We ran DFT-PBEsol on ordered GeS0.2Se0.6Te0.2 [No. 160] (ordered, space group R3m, 14% unlike pairs) and found that its total energy minus that of the R3m configuration in which 29% of pairs are unlike is -0.299 meV atom⁻¹.